compound	space group	case	functional	remark	result
Zr4PtCu	I422	(100) in-plane biaxial strain of +1%	r2SCAN meta-GGA	-	volume 19.8 Å³/atom
W4IrRhAl6	P-3m1	-	HSE06 hybrid DFT	doubtful: it includes the strain energy of another functional's geometry	formation energy -0.39 eV/atom